Calculated properties

cubic ScNiRhAl (No. 216) was studied in DFT (r2SCAN), where its plasma energy equals 5.39 eV, its rms band velocity at the Fermi level equals 4.95 ×10⁵ m/s and its ρ·λ equals 8.91 ×10⁻¹⁶ Ω m².
Within DFT (r2SCAN), orthorhombic Sc3PdO (No. 63) is found to have a plasma energy of 2.68 eV, an rms band velocity at the Fermi level of 2.47 ×10⁵ m/s, a ρ·λ of 17.9 ×10⁻¹⁶ Ω m², a plasma frequency along the direction where it is lowest of 1.78 eV, an ωp,max of 3.05 eV and an electrical resistivity times electron mean free path (ρ·λ) for transport along the best axis of 13.8 ×10⁻¹⁶ Ω m².
Within DFT (r2SCAN), WCr4Pt (F-43m) is found to have a plasma energy of 3.68 eV, an rms band velocity at the Fermi level of 2.34 ×10⁵ m/s and a ρ·λ of 9.63 ×10⁻¹⁶ Ω m².
orthorhombic Ti7NiC5 (No. 63) was studied in DFT (r2SCAN), where its plasma energy equals 2.64 eV, its rms band velocity at the Fermi level equals 3.29 ×10⁵ m/s, its ρ·λ equals 24.9 ×10⁻¹⁶ Ω m², its plasma frequency along the direction where it is lowest equals 1.23 eV, its ωp,max equals 3.82 eV and its electrical resistivity times electron mean free path (ρ·λ) for transport along the best axis equals 12.3 ×10⁻¹⁶ Ω m².
Within DFT (r2SCAN), Zr2PdBe2 (P4/mbm) is found to have a plasma energy of 3.31 eV, an rms band velocity at the Fermi level of 3.23 ×10⁵ m/s, a ρ·λ of 15.7 ×10⁻¹⁶ Ω m², a plasma frequency along the direction where it is lowest of 2.22 eV, an ωp,max of 4.81 eV and an electrical resistivity times electron mean free path (ρ·λ) for transport along the best axis of 7.54 ×10⁻¹⁶ Ω m².
Within DFT (r2SCAN), rhombohedral Sc2ZrN2 (No. 166) is found to have a plasma energy of 2.46 eV, an rms band velocity at the Fermi level of 3.89 ×10⁵ m/s, a ρ·λ of 32.8 ×10⁻¹⁶ Ω m², a plasma frequency along the direction where it is lowest of 1.26 eV, an ωp,max of 2.88 eV and an electrical resistivity times electron mean free path (ρ·λ) for transport along the best axis of 24.3 ×10⁻¹⁶ Ω m².
Within DFT (r2SCAN), Ba8IrAu3 (C222) is found to have a plasma energy of 1.67 eV, an rms band velocity at the Fermi level of 3.05 ×10⁵ m/s, a ρ·λ of 57.7 ×10⁻¹⁶ Ω m², a plasma frequency along the direction where it is lowest of 1.51 eV, an ωp,max of 1.88 eV and an electrical resistivity times electron mean free path (ρ·λ) for transport along the best axis of 49.3 ×10⁻¹⁶ Ω m².
Within DFT (r2SCAN), orthorhombic YPdCu (No. 63) is found to have a plasma energy of 4.07 eV, an rms band velocity at the Fermi level of 4.67 ×10⁵ m/s, a ρ·λ of 15.1 ×10⁻¹⁶ Ω m², a plasma frequency along the direction where it is lowest of 3.17 eV, an ωp,max of 4.63 eV and an electrical resistivity times electron mean free path (ρ·λ) for transport along the best axis of 12.8 ×10⁻¹⁶ Ω m².
monoclinic Fe9Ge (No. 12) was studied in DFT (r2SCAN), where its plasma energy equals 4.44 eV, its rms band velocity at the Fermi level equals 4.61 ×10⁵ m/s, its ρ·λ equals 13.6 ×10⁻¹⁶ Ω m², its plasma frequency along the direction where it is lowest equals 4.30 eV, its ωp,max equals 4.55 eV and its electrical resistivity times electron mean free path (ρ·λ) for transport along the best axis equals 13.0 ×10⁻¹⁶ Ω m².
monoclinic Ag5Au7 (No. 12) was studied in DFT (r2SCAN), where its plasma energy equals 7.31 eV, its rms band velocity at the Fermi level equals 11.9 ×10⁵ m/s, its ρ·λ equals 11.4 ×10⁻¹⁶ Ω m², its plasma frequency along the direction where it is lowest equals 7.01 eV, its ωp,max equals 7.78 eV and its electrical resistivity times electron mean free path (ρ·λ) for transport along the best axis equals 10.4 ×10⁻¹⁶ Ω m².
hexagonal Au5Zn3In (No. 193) was studied in DFT (r2SCAN), where its plasma energy equals 6.55 eV, its rms band velocity at the Fermi level equals 11.3 ×10⁵ m/s, its ρ·λ equals 13.7 ×10⁻¹⁶ Ω m², its plasma frequency along the direction where it is lowest equals 6.49 eV, its ωp,max equals 6.58 eV and its electrical resistivity times electron mean free path (ρ·λ) for transport along the best axis equals 13.1 ×10⁻¹⁶ Ω m².
Within DFT (r2SCAN), monoclinic Ti8Mo2Fe (No. 12) is found to have a plasma energy of 2.26 eV, an rms band velocity at the Fermi level of 1.88 ×10⁵ m/s, a ρ·λ of 20.3 ×10⁻¹⁶ Ω m², a plasma frequency along the direction where it is lowest of 1.93 eV, an ωp,max of 2.53 eV and an electrical resistivity times electron mean free path (ρ·λ) for transport along the best axis of 17.2 ×10⁻¹⁶ Ω m².